Calculated properties

## KLaTa$_{2}$O$_{6}$ (P4/mmm)
DFT (PBEsol) results
formation energy from the elements: -2.90 eV per atom

## MgZn5O6 (Cm)
DFT (PBE) results
formation energy from the elements: -1.64 eV per atom

## InGa2N3 (C222)
RPBE results
remark: doubtful: it includes the strain energy of another functional's geometry
formation energy from the elements: -0.21 eV per atom

## Li3Sb (P4/mmm)
DFT (LDA) results
formation energy from the elements: -0.51 eV per atom